Calculated properties

| formula | symmetry | case | method | remark | energy relative to the unstrained structure [meV/atom] |
|---|---|---|---|---|---|
| CoVO4 | Cmmm, no. 65 | (100) plane strained biaxially by +2%, remaining dimensions unchanged | DFT (PBE) | doubtful | 12.48 |